## Ga3InS6 (space group R3, no. 146), point defect In_{Ga} (q = 0) (site 3 of 3), pure-element reservoirs, 30-atom supercell
PET-OMat-S (machine-learned potential) results
E_f: 0.07 eV